DFT results

According to rev-vdW-DF2, interstitial O inside the layer in free-standing monolayer 2H-WSe2 has a most stable charge with Fermi level in mid gap of 0.00 e. At the hybrid DFT (HSE06) level, the V_S vacancy in freestanding 1L-MoS2 (2H phase) at biaxial strain ε = +4% (tensile) shows a most stable charge with Fermi level in mid gap of 0.00 e, a highest stable charge of 0.00 e and a lowest stable charge of -1 e. At the r2SCAN+rVV10 level, substitutional Si on the Se site in freestanding 2H-MoSe2 monolayer shows a most stable charge with Fermi level in mid gap of 0.00 e. At the hybrid DFT (HSE06) level, C on S's site beside a vacancy of S across the layer in free-standing monolayer 2H-WS2 shows a most stable charge with Fermi level in mid gap of 0.00 e, a highest stable charge of 0.00 e and a lowest stable charge of -1 e.